Computed values

amorphous InGaZnO4, Ga atom (bonded to 4 O; 3.23 Å from the defect) at interstitial H (charge -1; as H on metal; nearest metals Zn at 1.7 Å, Ga at 1.7 Å, Zn at 2.7 Å, Ga at 3.2 Å and Ga at 3.2 Å)
functional: HSE06 on r2SCAN geometries
remark: such values missed their lab check; a learned potential made the glass; usually not the lowest form at this charge; the sign means little, as η is near 1
⁷¹Ga NMR quadrupolar coupling parameter C_Q: 11.5 MHz

amorphous InGaZnO_x (In/Ga/Zn molar ratio 1/1/2), Ga atom (bonded to 5 O at 1.84 to 2.14 Å), defect-free, quenched sample 3
functional: HSE06 on r2SCAN geometries
remark: such values missed their lab check; a learned potential made the glass
⁷¹Ga NMR quadrupolar coupling parameter C_Q: -16.5 MHz